Computed values

compound & symmetry & system & functional & remark & result \\
\hline
CdSiN2 & Pna21 & - & r2SCAN & without LO-TO splitting & ω_max(Γ) 968 cm-1 \\
Y₃Rh₉Sn₃Si₂ & P6̄2m & - & HSE06 + SOC & - & undoped conductivity σ divided by scattering time τ at 300 K 130 ×10¹⁸ per Ω m s; undoped conductivity σ divided by scattering time τ at 600 K 140 ×10¹⁸ per Ω m s; undoped conductivity σ divided by scattering time τ at 900 K 140 ×10¹⁸ per Ω m s \\
CuUO₄ & P2₁/c & at 300 K & r2SCAN & - & grain-interior phonon thermal conductivity parallel to a at 100 nm grain size 6.4 W m⁻¹ K⁻¹; κL ∥ b (within one 100 nm grain) 5.2 W m⁻¹ K⁻¹; lattice thermal conductivity along the c axis within a single 100 nm grain 4.8 W m⁻¹ K⁻¹ \\
DyAsO₄ & I4₁/amd & hole transport & r²SCAN + SOC & - & Seebeck coefficient at 900 K and a carrier concentration of 1e+18 cm⁻³ 876 uV/K; Seebeck coefficient at 900 K and a carrier concentration of 1e+19 cm⁻³ 677 uV/K; Seebeck coefficient at 900 K and a carrier concentration of 1e+20 cm⁻³ 479 uV/K; Seebeck coefficient at 900 K and a carrier concentration of 1e+21 cm⁻³ 281 uV/K \\